Formula & Space group & Method & Remark & Lowest zone-centre optic mode frequency (negative when imaginary) [cm^-1] \\
\hline
Al$_{3}$Ti$_{2}$ & I4/mmm & EAM (force field) & doubtful: it relaxed to a cell whose proportions differ from the given one's by over 8% & 140.0 \\
Al$_{3}$Cu$_{2}$NiZr$_{3}$ & P-62m & SevenNet-l3i5 (machine-learned potential) & - & 103.3 \\
InScZn & P-62m & SevenNet-l3i5 (machine-learned potential) & - & 55.83 \\
GeSn$_{4}$Te$_{5}$ & R-3m & PET-MAD-S 1.6 (machine-learned potential) & - & -48.57 \\
Hf$_{2}$MoZn$_{2}$ & Cmmm & PBEsol & - & 24.36 \\
Al$_{2}$AuZr$_{2}$ & P4/mbm & PET-OMat-S (machine-learned potential) & - & 44.04 \\
BGa$_{4}$P$_{4}$Sb & R3m & MACE-MPA-0 (machine-learned potential) & - & 39.71 \\
As$_{2}$CaFeNi & I-4m2 & PET-OMat-S (machine-learned potential) & not the ground state & 96.52 \\